Computed values

Calculations on N trapped at a vacancy of Si in TaSi2 (space group P6222) (N next to 1 Si and 2 Ta, including the vacancy's formation, N taken from N2 gas, removed Si referred to the pure element) with RPBE on rescaled r²SCAN geometries (remark: not checked against measurements) yield a dissolution energy neglecting zero-point vibrations of 2.79 eV and an energy of dissolution (r2SCAN ZPVE included) of 2.81 eV. Calculations on the reaction O-SiH2(OH)* + H2O → O-SiH(OH)2* + H2 (co-reactant's ligand exchange; following O-H* + SiH2(NEt2)2 → O-SiH2(NEt2)* + HNEt2 and then O-SiH2(NEt2)* + H2O → O-SiH2(OH)* + HNEt2; the grafted Si is bonded to one O of the surface) on low-cristobalite SiO₂(101) carrying 4.9 single (Q³) SiOH groups per 100 Å² (1.63 nm² surface cell) with HSE06-D3(BJ)//r²SCAN+rVV10 with a ωB97M-V cluster correction (remark: not checked against measurements) yield a reactant Ead (negative for exothermic adsorption) of -0.76 eV, an E(separated products) − E(separated reactants) of -1.22 eV, an energy of reaction with all products still adsorbed, relative to the isolated reactants of -1.29 eV and a desorption energy of the gaseous byproduct of 0.07 eV. Calculations on Mg on Si's site in 3C-SiC (space group F-43m) (net spin 1 μB at charge -1 and 0 μB at charge -2) with HSE06 + one-dimensional multiphonon theory (remark: such values missed their lab check badly, and real capture can be far faster) yield a σn (direct multiphonon, 300 K, q = -1) of 5.6e-20 cm², a σn (direct multiphonon, 150 K, q = -1) of 1.4e-20 cm², a σn (direct multiphonon, 450 K, q = -1) of 1.3e-19 cm², a direct multiphonon electron capture coefficient at room temperature for the defect in charge state -1 of 1.2e-12 cm³/s and an Ea of the electron capture cross section around 300 K, defect initially in charge state -1 of 0.05 eV. Calculations on the gas-phase reaction [Li(OtBu)]2 → 2 Li(OtBu) with a collision-limit estimate on CCSD(T)//PBE0-D3(BJ) (remark: not checked against measurements) yield a common logarithm of an upper bound on the high-pressure-limit rate constant in s⁻¹ at 200 °C of -8.7, a common logarithm of an upper bound on the high-pressure-limit rate constant in s⁻¹ at 300 °C of -4.0 and a common logarithm of an upper bound on the high-pressure-limit rate constant in s⁻¹ at 400 °C of -0.7. With DFT-HSE06, we obtain for Re at the B position in Al₇BN₈ (space group Cm) (ordered alloy) a nearest-neighbour distance dNN of Re (neighbour: N), charge +4 of 1.81 Å, a displacement of Re from the lattice site in charge state +4 of 0.12 Å, a nearest-neighbour distance dNN of Re (neighbour: N), charge +3 of 1.84 Å, a displacement of Re from the lattice site in charge state +3 of 0.17 Å, a nearest-neighbour distance dNN of Re (neighbour: N), charge +2 of 1.91 Å and a displacement of Re from the lattice site in charge state +2 of 0.25 Å. With PBEsol ΔSCF on r²SCAN+rVV10 geometries, we obtain for a C atom (in C4F5; bonded to F and 2 C, and to Ga of the surface) of reacted hexafluorobutadiene (split into F (on Ga) and C4F5 (on Ga and O)) on bare β-Ga₂O₃ (010) surface (adsorbed at a surface density of 0.73 × 10¹⁴ per cm²) (remark: not checked against measurements; the surface is metastable, as it has a lower form; other products may be lower) a ΔEB(C 1s) relative to C(2 C, F) in gaseous C₄F₆ of -1.50 eV. Calculations on a Bi substitutional adjacent to a Se substitutional in elemental silicon (charge +1, atom: Si with 3 Si at 2.35 Å and 1 Se at 2.41 Å, 2.4 Å from the defect) with r²SCAN ΔSCF (remark: such values missed their lab check; one k-point can split like atoms by about 0.3 eV; the frozen core may make Si's shifts 10 to 20% too large) yield a Si 2p binding energy shift with respect to the pristine bulk of 0.98 eV, an initial-state contribution to the Si 2p core-level shift relative to the perfect crystal of 1.06 eV and a final-state contribution to the Si 2p core-level shift relative to the perfect crystal of -0.08 eV. Calculations on Sn at the P position in Al₃GaP₄ (space group P4̄3m) (ordered alloy) with r²SCAN with HSE06 band edges (remark: this method missed its lab check) yield a lowest charge state that is stable of -1 e. With TASK on r²SCAN geometries, we obtain for In-site-doped In₂O₃ (Ia-3) with [Mo]/([Mo] + [In]) = 3.12% (9.5×10²⁰ cm⁻³) (neutral dopants periodically arranged on sites of symmetry -3 with 6-fold oxygen coordination, undoped lattice constants from r2SCAN, SOC omitted) (remark: not checked against measurements; another form is close in energy, and other methods may prefer it) a theoretical band centre of the majority-spin Mo d impurity band in the band gap above the VBM of 2.59 eV, a theoretical onset of the majority-spin Mo d-derived gap states above the VBM of 2.41 eV, a theoretical E_top of the majority-spin Mo d gap level − E_VBM of 2.68 eV, an occupancy of the majority-spin Mo d-like gap state of 99 % and a percentage of the majority-spin Mo d level in the gap residing on Mo of 79 %. Calculations on the aqueous cleavage of the Zr-N bond of ZrF3-NHZr(OH)3 (a cluster model of the oxidised surface of a nitride of Zr) by H2O2 (keeping its O-O bond) (3 further explicit waters, etchant at 1 mol/L, a path on which the metal first binds the new group) with ωB97M-V/C-PCM//B3LYP-D4 (remark: this method missed its lab check; includes the metal's uptake of water; the metal may hold too few waters; forms with a further bridge, which can be much lower, were left out) yield a G(product complex) − G(separated reactants) at 25 °C of -283.5 kJ mol⁻¹. Calculations on an O atom (bonded to 1 Ga and 2 Zn; 4.00 Å from the defect) at an O vacancy holding two H (charge 0; as two H on metals; the missing O was bonded to 1 Ga and 2 Zn; nearest metals Ga at 1.9 Å, Zn at 1.9 Å, Zn at 2.1 Å, Zn at 3.1 Å and Ga at 3.3 Å) in a-InGaZnO (In:Ga:Zn = 1:1:2) with LAK on r²SCAN geometries (remark: such values missed their lab check; a learned potential made the glass) yield a ¹⁷O quadrupole coupling C_Q (eQV_zz/h) of 3.78 MHz. Calculations on transition state 2 for aqueous-phase rupture of the Al–N bond by HF plus H₃O⁺ in an AlCl₂(H₂O)-NHAl(OH)₂(H₂O) cluster representing AlN (3 further explicit waters, etchant at 1 mol/L, its parts already together, a path on which the metal first binds the new group; at this point: Al-N breaks) with ωB97M-V/SMD//B3LYP-D4 yield a WBI of the Al–N bond to the leaving group of 0.08, an IAO partial charge of the central Al of 1.26 e and an intrinsic atomic orbital (IAO) charge of the departing nitrogen of -1.09 e. With harmonic transition-state theory on r²SCAN+rVV10//rev-vdW-DF2, we obtain for the reaction Ru(C6H6)(chd)* → Ru(cyclo[CH2CHCHCHCHCH])(C6H6)* + H* on Al/Ru-terminated RuAl(110) (chd: 1,3-cyclohexadiene) (remark: the same calculation in rev-vdW-DF2 missed its lab check on barriers; an adsorbate's ring lies on the surface, and has nearly left its metal; the barrier may be too low, as DFT didn't follow the whole path; the slab's lower magnetic state isn't used) a log10 of the reverse reaction rate per site in s⁻¹ at unit coverages and 300 °C of -11.5. With DFT-HSE06, we obtain for Fe at the Ga position adjacent to O at the N position in gallium(III) nitride (charge +1, spin 5/2, about Cs symmetry, nucleus: Fe with 3 N at 1.94 Å and 1 O at 2.03 Å, part of the defect and with the most spin) (remark: transition-metal guests' couplings missed their lab check; the orbital term is left out, and may be large) a ⁵⁷Fe principal HFCC (least of the three by magnitude) of -13.8 MHz, a ⁵⁷Fe hyperfine coupling constant A2 (principal values A1, A2, A3 in order of magnitude) of -13.9 MHz, a ⁵⁷Fe hyperfine A-tensor principal value (largest in magnitude) of -14.1 MHz and a core polarisation contribution to the ⁵⁷Fe Fermi contact coupling of -27.4 MHz. With rev-vdW-DF2, we obtain for the reaction Ru(acac)2(CO)2* → Ru(CH3C(O)CHC(CH2)O)(acac)(CO)2* + H* on Ru(10-15) (acac: acetylacetonate) (remark: this method puts whole depositions too far uphill) a ΔE of reaction with adsorbates at infinite separation of -1.94 eV. With harmonic transition-state theory on r²SCAN+rVV10//rev-vdW-DF2, we obtain for the elementary step Al(N(CH₃)₂)(CH₃)₂* → Al(CH₃)₂* + N(CH₃)₂* on Al-terminated D0_23 ZrAl₃(110) (remark: the same calculation in rev-vdW-DF2 missed its lab check on barriers) a log10(kf/s⁻¹) at 200 °C of 2.1, a log10(kf/s⁻¹) at 300 °C of 4.1, a log10(kf/s⁻¹) at 400 °C of 5.5, a log10 of the reverse reaction rate per site in s⁻¹ at unit coverages and 300 °C of 2.6 and a common logarithm of the reaction probability per molecule striking the surface from the gas at 300 °C of 0.0. Calculations on As-vacancy defect near the interface between HfO₂ and GaAs(110) (3.1 Å deep in GaAs, measured from interface 1 (upper (110) face of GaAs against HfO₂), 4 Ga neighbours) with DFT-HSE06 (remark: one site in one model; the defect moves or rebonds away from this site; not converged with the cell's size; this method missed its lab check) yield a U_eff (q = -2) of -0.49 eV. Calculations on MoP (space group P-6m2) (WC-type structure, in shear on (0001) along [1-100], other stresses relaxed) with DFT-r2SCAN (remark: not checked against measurements) yield an engineering shear strain at peak shear stress of 17.5 %. With HSE06 ΔSCF on r²SCAN+rVV10 geometries, we obtain for an S atom (bonded to H and C, and to Cu of the surface) of intact adsorbed EtSH on bare Cu2O(111) (coverage 0.81 per nm²) (remark: not checked against measurements; another termination may be more stable; the surface is metastable, as it has a lower form; less sure, as electrons probably drifted into a level that the hole pulls down) a S 2p3/2 binding energy shift vs. S bound to H and C in gaseous EtSH of 0.34 eV. With HSE06 at r²SCAN's lattice, we obtain for Hf at the Al position adjacent to H at an interstitial site in aluminium nitride (charge -1, C1 symmetry, local vibrational mode: the highest of 3, mainly a stretch of Hf-H) a harmonic wavenumber of 1840 1/cm. Calculations on HfH₃(CH₃O) + AlH₃ → HfH₄ + AlH₂(CH₃O) (gas-phase ligand exchange) with CCSD(T)//ωB97X-D3(BJ) (remark: not checked against measurements; the saddle lies below the separated products; its basis overbinds saddles with such heavy atoms, so the barrier is probably too low) yield a singlet TS enthalpy relative to isolated reactants (T = 298 K) of -54.8 kJ mol⁻¹. With HSE06 ΔSCF, we obtain for a Si atom (bonded to 1 O at 1.68 Å and 3 Si at 2.34 to 2.35 Å; 2.0 Å from the defect's centre; 0.7 Å into the Si from the interface) at a regular Si-Si bond with added H (charge +1; 0.1 Å into the Si from the interface) in a stack of Si(001)–SiO₂ interface (remark: atoms' shifts narrowly missed their lab check; one small model of the interface; the passivant doesn't stay bonded at the defect; the named bond stays whole, and another breaks; the frozen core made Si's shifts 12% too large in test molecules) a Si 2p BE shift (zero at the mean line inside defect-free Si) of 1.46 eV. With PBEsol ΔSCF on HSE06 geometries, we obtain for an O atom (bonded to 1 Si at 1.59 Å and 1 Hf at 1.99 Å with an angle of 141°; 4.6 Å from the defect's centre; 1.3 Å into the amorphous SiO2 from the interface) at an O vacancy (charge -1; spin moment 1 μB; 0.6 Å into the amorphous SiO2 from the interface) in a stack of m-HfO₂(001) on a-SiO₂ (remark: atoms' shifts narrowly missed their lab check; one small model of the interface) an O 1s ΔBE, initial-state part (with defect minus without, same atom) of -0.33 eV and a final-state (screening) contribution to the O 1s binding energy shift relative to the same atom in the defect-free structure of 0.01 eV. With DFT-r2SCAN, we obtain for N at the O position in zircon-type ZrSiO₄ (net spin moment: 1 μB for charge 0, 0 μB for charge -1) (remark: such values missed their lab check) an emission bandwidth at 0 K for electron capture by a center of charge 0 of 0.59 eV.